With DFT-r2SCAN, we obtain for HfZrC (C2/m, no. 12) (remark: metallic, and in good metals electrons carry most of the heat) a B/G of 2.84, a longitudinal sound velocity of 4.64 km s⁻¹, a transverse wave speed cT of 2.27 km s⁻¹, a Debye sound velocity vD of 2.55 km s⁻¹, a T_Debye of 296 K and an amorphous limit of the lattice thermal conductivity of 0.77 W/mK.
Calculations on Ti3NiSi3 (C2/m, no. 12) with DFT-r2SCAN (remark: metallic, and in good metals electrons carry most of the heat) yield a B/G of 1.98, a longitudinal sound velocity of 7.58 km s⁻¹, a transverse wave speed cT of 4.16 km s⁻¹, a Debye sound velocity vD of 4.64 km s⁻¹, a T_Debye of 571 K and an amorphous limit of the lattice thermal conductivity of 1.5 W/mK.
With DFT-r2SCAN, we obtain for TaIr2 (Cmmm) (remark: metallic, and in good metals electrons carry most of the heat) a B/G of 2.16, a longitudinal sound velocity of 5.05 km s⁻¹, a transverse wave speed cT of 2.70 km s⁻¹, a Debye sound velocity vD of 3.02 km s⁻¹, a T_Debye of 362 K and an amorphous limit of the lattice thermal conductivity of 0.95 W/mK.
Calculations on Ca3Pt4Al4 (I-43m, no. 217) with DFT-r2SCAN (remark: metallic, and in good metals electrons carry most of the heat) yield a B/G of 4.34, a longitudinal sound velocity of 3.96 km s⁻¹, a transverse wave speed cT of 1.66 km s⁻¹, a Debye sound velocity vD of 1.88 km s⁻¹, a T_Debye of 204 K and an amorphous limit of the lattice thermal conductivity of 0.54 W/mK.
With DFT-r2SCAN, we obtain for La2Pd2Zn15 (R-3m, no. 166) (remark: metallic, and in good metals electrons carry most of the heat) a B/G of 2.05, a longitudinal sound velocity of 4.38 km s⁻¹, a transverse wave speed cT of 2.38 km s⁻¹, a Debye sound velocity vD of 2.66 km s⁻¹, a T_Debye of 312 K and an amorphous limit of the lattice thermal conductivity of 0.79 W/mK.
With DFT-r2SCAN, we obtain for Sr2RhIrGa4 (Amm2) (remark: metallic, and in good metals electrons carry most of the heat) a B/G of 2.10, a longitudinal sound velocity of 3.79 km s⁻¹, a transverse wave speed cT of 2.04 km s⁻¹, a Debye sound velocity vD of 2.28 km s⁻¹, a T_Debye of 245 K and an amorphous limit of the lattice thermal conductivity of 0.57 W/mK.
Calculations on Hf4CNS2 (P-3m1, no. 164) with DFT-r2SCAN (remark: metallic, and in good metals electrons carry most of the heat) yield a B/G of 1.66, a longitudinal sound velocity of 5.41 km s⁻¹, a transverse wave speed cT of 3.12 km s⁻¹, a Debye sound velocity vD of 3.47 km s⁻¹, a T_Debye of 422 K and an amorphous limit of the lattice thermal conductivity of 1.1 W/mK.
Calculations on Tl2PdBrCl3 (Amm2, no. 38) with r2SCAN+rVV10 yield a B/G of 2.09, a longitudinal sound velocity of 2.40 km s⁻¹, a transverse wave speed cT of 1.30 km s⁻¹, a Debye sound velocity vD of 1.45 km s⁻¹, a T_Debye of 138 K and an amorphous limit of the lattice thermal conductivity of 0.29 W/mK.
Calculations on Sc2MnNi9 (P4/mmm) with DFT-r2SCAN (remark: metallic, and in good metals electrons carry most of the heat) yield a B/G of 1.96, a longitudinal sound velocity of 6.02 km s⁻¹, a transverse wave speed cT of 3.31 km s⁻¹, a Debye sound velocity vD of 3.69 km s⁻¹, a T_Debye of 480 K and an amorphous limit of the lattice thermal conductivity of 1.3 W/mK.
With DFT-r2SCAN, we obtain for La2Co3Ni (R-3m, no. 166) (remark: metallic, and in good metals electrons carry most of the heat) a B/G of 2.82, a longitudinal sound velocity of 3.91 km s⁻¹, a transverse wave speed cT of 1.92 km s⁻¹, a Debye sound velocity vD of 2.16 km s⁻¹, a T_Debye of 251 K and an amorphous limit of the lattice thermal conductivity of 0.66 W/mK.
With DFT-r2SCAN, we obtain for UVSe3 (Pnma) a B/G of 2.03, a longitudinal sound velocity of 3.99 km s⁻¹, a transverse wave speed cT of 2.18 km s⁻¹, a Debye sound velocity vD of 2.43 km s⁻¹, a T_Debye of 255 K and an amorphous limit of the lattice thermal conductivity of 0.58 W/mK.
With DFT-r2SCAN, we obtain for BaSrNb2O6 (P4/mmm, no. 123) (remark: metallic, and in good metals electrons carry most of the heat) a B/G of 1.98, a longitudinal sound velocity of 7.08 km s⁻¹, a transverse wave speed cT of 3.89 km s⁻¹, a Debye sound velocity vD of 4.33 km s⁻¹, a T_Debye of 542 K and an amorphous limit of the lattice thermal conductivity of 1.5 W/mK.